{"compound": "reduced-density amorphous InGaZnO₄ (ρ = 5.24 g cm⁻³)", "system": "O atom (bonded to 2 In and 2 Zn; 3.77 Å from the defect) at an O vacancy holding two H (charge +2; as one H on metal and a hydroxyl; the missing O was bonded to 2 In and 2 Zn; nearest metals Zn at 1.9 Å, Zn at 2.0 Å, In at 2.3 Å, In at 2.7 Å and Ga at 3.5 Å)", "method": "r2SCAN", "remark": "such values missed their lab check; a learned potential made the glass", "C_Q (e²qQ/h) of ¹⁷O [MHz]": 4.49, "asymmetry ηQ of the quadrupole coupling tensor": 0.33}
{"compound": "non-crystalline In–Ga–Zn oxide with [In]:[Ga]:[Zn] = 4:2:3", "system": "O atom (bonded to 1 In and 2 Zn; 3.69 Å from the defect) at an O vacancy holding one H (charge -1; as H on metal; the missing O was bonded to 3 In; nearest metals In at 1.7 Å, In at 2.1 Å, In at 2.3 Å, Ga at 3.0 Å and Zn at 3.1 Å)", "method": "r2SCAN", "remark": "such values missed their lab check; a learned potential made the glass; it may ionize in a larger cell; metals trap two of the electrons, and in HSE06 such forms are almost never as stable as charge +1", "C_Q (e²qQ/h) of ¹⁷O [MHz]": 4.72, "asymmetry ηQ of the quadrupole coupling tensor": 0.46}
{"compound": "a-Ga-Zn-O (cation ratio Ga:Zn = 1:2)", "system": "O atom (bonded to 1 Ga and 3 Zn; 3.01 Å from the defect) at an O vacancy (charge 0; the missing O was bonded to 1 Ga and 2 Zn; nearest metals Ga at 1.5 Å, Zn at 1.6 Å, Zn at 2.0 Å, Ga at 3.1 Å and Zn at 3.6 Å)", "method": "LAK on r²SCAN geometries", "remark": "such values missed their lab check; a learned potential made the glass", "C_Q (e²qQ/h) of ¹⁷O [MHz]": -1.94}
{"compound": "a-Ga-Zn-O (cation ratio Ga:Zn = 1:5)", "system": "O atom (bonded to 1 Ga and 3 Zn; 2.81 Å from the defect) at an O vacancy holding one H (charge +1; as H on metal; the missing O was bonded to 1 Ga and 3 Zn; nearest metals Zn at 1.5 Å, Zn at 2.1 Å, Zn at 2.1 Å, Ga at 2.4 Å and Zn at 3.4 Å)", "method": "LAK on r²SCAN geometries", "remark": "such values missed their lab check; a learned potential made the glass", "C_Q (e²qQ/h) of ¹⁷O [MHz]": -3.37}
{"compound": "non-crystalline In–Ga–Zn oxide with [In]:[Ga]:[Zn] = 5:1:6", "system": "O atom (bonded to 1 In and 3 Zn; 3.86 Å from the defect) at interstitial H (charge +1; as a hydroxyl; nearest metals In at 2.5 Å, In at 2.7 Å, In at 2.7 Å, Zn at 2.8 Å and Zn at 3.0 Å)", "method": "HSE06 on r²SCAN geometries", "remark": "such values missed their lab check; a learned potential made the glass", "C_Q (e²qQ/h) of ¹⁷O [MHz]": 3.05}
{"compound": "a-In-Ga-O (cation ratio In:Ga = 1:2)", "system": "O atom (bonded to 1 In and 2 Ga; 3.59 Å from the defect) at interstitial H (charge +1; as a hydroxyl; nearest metals Ga at 2.4 Å, Ga at 2.4 Å, Ga at 2.7 Å, Ga at 2.8 Å and Ga at 3.0 Å)", "method": "LAK on r²SCAN geometries", "remark": "such values missed their lab check; a learned potential made the glass; includes a lasting rearrangement of the glass", "C_Q (e²qQ/h) of ¹⁷O [MHz]": 4.34}
{"compound": "non-crystalline In–Ga–Zn oxide with [In]:[Ga]:[Zn] = 2:1:1", "system": "O atom (bonded to 1 In and 2 Ga; 2.78 Å from the defect) at an O vacancy (charge +2; the missing O was bonded to 3 In; nearest metals In at 2.2 Å, In at 2.5 Å, Ga at 2.7 Å, Zn at 2.7 Å and Zn at 2.8 Å)", "method": "LAK on r²SCAN geometries", "remark": "such values missed their lab check; a learned potential made the glass; includes a lasting rearrangement of the glass", "C_Q (e²qQ/h) of ¹⁷O [MHz]": 4.93}
{"compound": "non-crystalline In–Ga–Zn oxide with [In]:[Ga]:[Zn] = 1:4:1", "system": "O atom (neighbours Ga at 1.86 Å (which has 4 O), Ga at 2.02 Å (6 O), Ga at 2.13 Å (5 O), Ga at 2.20 Å (4 O); 2.82 Å from the defect) at an O vacancy holding two H (charge 0; as two H on metals; the missing O was bonded to 1 In and 2 Ga; nearest metals Ga at 2.1 Å, Ga at 2.4 Å, In at 2.5 Å, Ga at 2.9 Å and Ga at 3.3 Å)", "method": "LAK on r²SCAN geometries", "remark": "such values missed their lab check; a learned potential made the glass; the sign means little, as η is near 1", "C_Q (e²qQ/h) of ¹⁷O [MHz]": -3.26, "asymmetry ηQ of the quadrupole coupling tensor": 0.99}